Computed values

formula, system, method, remark, result
gaseous HNO3, name: nitric acid, G0W0@ωB97X-D3(BJ)//ωB97X-D3(BJ), not checked against measurements, "binding energy of occupied level 8 (counted from the highest, with levels of like energy grouped) 20.2 eV; binding energy of occupied level 9 (counted from the highest, with levels of like energy grouped) 23.4 eV; binding energy of occupied level 10 (counted from the highest, with levels of like energy grouped) 34.1 eV; binding energy of occupied level 11 (counted from the highest, with levels of like energy grouped) 40.0 eV"
monoclinic O2Zr, "C incorporated on the O sublattice, three-coordinate oxygen site, charge state -2, defect density 1 × 10^20 cm^-3, without electron-phonon scattering", PBEsol (partly with r2SCAN force constants) + T-matrix and Boltzmann transport, the same calculation in r2SCAN missed its lab check on dopants that give free carriers; the defect's scattering is probably a little low; the host's anharmonic force constants fit less well than usual, mean phonon-defect scattering rate from the force-constant change alone (1.5 THz) 2.9 ns⁻¹; mean phonon-defect scattering rate from the force-constant change alone (2 THz) 12 ns⁻¹; mean phonon-defect scattering rate from the force-constant change alone (3 THz) 87 ns⁻¹; mean phonon-defect scattering rate from the force-constant change alone (4 THz) 86 ns⁻¹; mean phonon-defect scattering rate from the force-constant change alone (6 THz) 69 ns⁻¹; mean phonon-defect scattering rate from the force-constant change alone (8 THz) 82 ns⁻¹